DFT results

DFT (r2SCAN) gives In1 Pd2 Pt2 in C2/m, #12 a mean atomic volume of 15.9 Å^3/atom. r2SCAN+rVV10 predicts that Au2 Ga2 In1 Pb1 in R3m, #160 has a calculated density of 10.61 g/cm3, an E_coh of 3.38 eV per atom and a Fermi-level density of states of 0.36 per eV per atom. DFT (r2SCAN) gives O6 Sc1 Y3 in Ia-3, #206 a mean atomic volume of 14.2 Å^3/atom. hybrid DFT (HSE06) predicts that Y3CNF2 in R3m has a net magnetization of 0.00 μB/atom. DFT (r2SCAN) predicts that Hf4 Ni5 Sn4 in P-43m, #215 (remark: the magnetic order is undecided) has a net magnetization of 0.02 μB/atom. DFT (r2SCAN) gives Cu4 Rh1 Zn1 in Cmmm, #65 an E_f of -0.11 eV per atom. Experimentally, TiSi2 (Fddd) has a work function of 4 eV (approximate mid-value of reported values). DFT (PBE) predicts that a C49 TiSi2(021) slab in Cmcm, #63 has a WF of 4.76 eV. Experiment gives Cl2 Nb1 O1 (C2) a formation enthalpy of -185.1 kcal/mol (298 K). r2SCAN+rVV10 gives Cl2 Nb1 O1 in C2/m, #12 an E_f of -2.12 eV per atom.